{"formula": "FeCo3Ir", "sg": "C2/m", "xc": "r2SCAN", "plasma frequency [eV]": 5.21, "rms Fermi velocity [×10⁵ m/s]": 4.24, "resistivity times mean free path [×10⁻¹⁶ Ω m²]": 9.21, "lowest plasma frequency [eV]": 5.06, "highest plasma frequency [eV]": 5.34, "resistivity times mean free path along best axis [×10⁻¹⁶ Ω m²]": 8.10}